the gas-phase reaction AsH2(NEtMe) → AsH + HNEtMe by ωB97M(2)//PBE0-D3(BJ) (remark: not checked against measurements; the products need a change of spin) => ΔH‡ (298 K), one step 174.1 kJ/mol
gas-phase reaction MoO2Br2 + SiCl(OSiH3)3 → MoO(OSi(OSiH3)3)Br2Cl, second reactant: a molecular model of a chloride; surface modeled: silica by PW6B95-D3(BJ)//ωB97X-D3(BJ) (remark: not checked against measurements; another of the model's groups binds in the highest saddle, which may lie too low) => activation enthalpy at 298 K relative to the separated reactants on the singlet surface 53.8 kJ/mol
gas-phase reaction Hf(N(CH3)2)4 → Hf(CH3NCH2)(N(CH3)2)2 + HN(CH3)2 by r²SCAN-D4//PBE0-D3(BJ) (remark: the same calculation in ωB97M-V missed its lab check on main-group barriers; the saddle lies below the separated products) => enthalpy of activation at 298 K for a single step 145.3 kJ/mol
gas-phase reaction ZnCl(NEt2) → ZnCl(NHEt) + C2H4 by CCSD(T)//PBE0-D3(BJ) (remark: not checked against measurements) => ΔH‡ (298 K), one step 272.8 kJ/mol